Computed values

1. AuCrS2 (P2/c): PBEsol (remark: not the ground state) lowest zone-centre optic mode frequency (negative when imaginary) 52.05 cm-1
2. Pt6InGe (Fmmm): SevenNet-0 (machine-learned potential) lowest zone-centre optic mode frequency (negative when imaginary) -68.10 cm-1
3. Pb₂AlBiO₆ (No. 87): SevenNet-0 (machine-learned potential) lowest zone-centre optic mode frequency (negative when imaginary) -81.29 cm-1
4. Pb2SnTi3O9 (P4/mmm): MACE-MPA-0 (machine-learned potential) lowest zone-centre optic mode frequency (negative when imaginary) -181.4 cm-1
5. C₂₆H₂₈N₄O₂ (No. 14), pressurized to 0.5 GPa: HSE06+D3(BJ) (remark: doubtful: the cell isn't fully relaxed) lowest zone-centre optic mode frequency (negative when imaginary) 30.02 cm-1
6. Zr6SnPb (Pm-3): MACE-MPA-0 (machine-learned potential) lowest zone-centre optic mode frequency (negative when imaginary) 76.02 cm-1
7. TiAu₈ (No. 139): EAM (force field) lowest zone-centre optic mode frequency (negative when imaginary) 62.26 cm-1
8. Ba₃Tl₂P₄ (No. 15): SevenNet-0 (machine-learned potential) lowest zone-centre optic mode frequency (negative when imaginary) 28.50 cm-1
9. Ba2PtCu (Amm2): HSE06 lowest zone-centre optic mode frequency (negative when imaginary) 60.27 cm-1
10. Ru₃Cu₂Co₇ (No. 156): PET-OMat-S (machine-learned potential) lowest zone-centre optic mode frequency (negative when imaginary) 33.57 cm-1
11. BeZnSeTe (R3m): PBEsol lowest zone-centre optic mode frequency (negative when imaginary) 60.85 cm-1
12. CrCu₅P (No. 123): MACE-MPA-0 (machine-learned potential) (remark: not the ground state) lowest zone-centre optic mode frequency (negative when imaginary) 108.9 cm-1
13. C₃F₆ (No. 2): rVV10 lowest zone-centre optic mode frequency (negative when imaginary) 36.37 cm-1
14. δ-titanium(II) hydride: LDA lowest zone-centre optic mode frequency (negative when imaginary) 1184 cm-1
15. Ga₂Al₂P₃Sb (No. 8): MACE-MPA-0+D3(BJ) (machine-learned potential) lowest zone-centre optic mode frequency (negative when imaginary) 61.67 cm-1
16. Lu₄FeMg₃ (No. 123): PBEsol lowest zone-centre optic mode frequency (negative when imaginary) 42.00 cm-1
17. Zr₄PdNi (No. 97): HSE12 lowest zone-centre optic mode frequency (negative when imaginary) 113.4 cm-1
18. MgCoNi₃O₈ (No. 166): CHGNet 0.3.0 (machine-learned potential) lowest zone-centre optic mode frequency (negative when imaginary) 127.7 cm-1
19. Sr₂ZnPAs (No. 36): PBEsol lowest zone-centre optic mode frequency (negative when imaginary) 76.15 cm-1
20. In₂Al₃PAs₄ (No. 44), (001) in-plane biaxial strain of +3%: PBEsol lowest zone-centre optic mode frequency (negative when imaginary) 50.46 cm-1
21. Ga8N3Sb5 (P3m1): PET-OMAD-S (machine-learned potential) lowest zone-centre optic mode frequency (negative when imaginary) 19.81 cm-1
22. PdAgZnGa (No. 216): HSE06 lowest zone-centre optic mode frequency (negative when imaginary) 102.6 cm-1
23. ZnSnBi₂ (No. 225): MACE-MPA-0 (machine-learned potential) lowest zone-centre optic mode frequency (negative when imaginary) 52.08 cm-1
24. InGa3P3Sb (P3m1): BEEF-vdW lowest zone-centre optic mode frequency (negative when imaginary) 50.08 cm-1
25. Ca₂Ni₃P (No. 166): PET-OMat-S (machine-learned potential) lowest zone-centre optic mode frequency (negative when imaginary) 106.5 cm-1
26. AuInSe₂ (No. 166): PBEsol lowest zone-centre optic mode frequency (negative when imaginary) 50.56 cm-1
27. Ag₅Ge (No. 155): MACE-MPA-0 (machine-learned potential) lowest zone-centre optic mode frequency (negative when imaginary) 50.67 cm-1
28. Ba₄BiO₆ (No. 167): PBEsol lowest zone-centre optic mode frequency (negative when imaginary) -235.2 cm-1
29. Pd3Pt3Ge8 (Pm), Pm order with 75% unlike pairs: PET-OMat-S (machine-learned potential) lowest zone-centre optic mode frequency (negative when imaginary) 31.91 cm-1
30. tristrontium dibismuthide (No. 148): PET-MAD-S 1.6 (machine-learned potential) lowest zone-centre optic mode frequency (negative when imaginary) 50.20 cm-1
31. Fe₅Co₅PtNi (No. 44): MACE-MPA-0 (machine-learned potential) lowest zone-centre optic mode frequency (negative when imaginary) 95.12 cm-1
32. Na2NiCl5 (I4mm): HISS (remark: doubtful: it relaxed to a cell whose proportions differ from the given one's by over 8%) lowest zone-centre optic mode frequency (negative when imaginary) -66.86 cm-1